Task: estimate the r2SCAN+rVV10 result for a freestanding (-111)-oriented monoclinic ZrO2 (P21/c) thin film with a thickness of 5 cation layers (O → NH substitution, 2 per 44 Å² on each side) (remark: not checked against measurements).
Answer: average bond length of 4-fold coordinated surface O 2.19 Å and average q_Bader of surface O bound to 4 cations -1.37 e

Q: What does r2SCAN+rVV10 give for a free-standing (111) film of 3 cation layers cut from polar orthorhombic (Pca21) Hf0.5Zr0.5O2 (polar axis c, Hf and Zr in alternate planes, with 1 × (F⁻ added on the positive face and O replaced by F on the negative face) per 45 Å² cell) (remark: not checked against measurements)?
A: The mean M–(μ_4-O) bond distance on the face with positive bound charge is 2.19 Å and the mean Bader charge q_B of μ_4-O at the surface on the positive side of the polarization is -1.35 e.

Q: What does r2SCAN+rVV10 give for a free-standing (100) film of 6 cation layers cut from antipolar orthorhombic (Pbca) HfO2 (indexed on a 10.0 × 5.2 × 5.0 Å cell, with 1 × (O replaced by 2 F) on each face per 26 Å² cell) (remark: not checked against measurements)?
A: The average bond length of 4-fold coordinated surface O is 2.19 Å and the average q_Bader of surface O bound to 4 cations is -1.35 e.